Computed values

[PET-OMAD-S (machine-learned potential)] CGeSi4 in Imm2, (100) surface, 3.6 Å film: surface energy σ = 1.01 J m⁻²
[PBE] PbGeO₄ (010) in No. 65, 6.9 Å slab: IP = 7.57 eV
[PBEsol] ScTaB₂ in No. 31: enthalpy of formation = -0.68 eV/atom
[PBE+D3(BJ)] ordered GaTe₀.₂₅Se₀.₂₅S₀.₅ in No. 156, neutral selenium-site vacancy (V_Se), 32-atom simulation cell: mean outward relaxation of the nearest neighbours around the defect = -0.192 Å, largest atomic shift in the host crystal = 0.197 Å